Computed values

| formula | space group | method | energy separation of the spin-split valence bands [meV] | spin-splitting parameter α of the valence band [eV Å] | magnitude of the conduction-band spin splitting [meV] | spin-splitting strength α in the conduction band [eV Å] |
|---|---|---|---|---|---|---|
| NaLiCdBr4 | Imma | r2SCAN + SOC | 0.00 | 0.00 | 0.00 | 0.00 |
| C8H8Br2 | P21/c | r2SCAN + SOC | 0.00 | 0.00 | 0.00 | 0.00 |